| compound | case | functional | change in volume [%] |
|---|---|---|---|
| 3R-AgGaO2 | at 5 gigapascals | DFT-r2SCAN | -2.917 |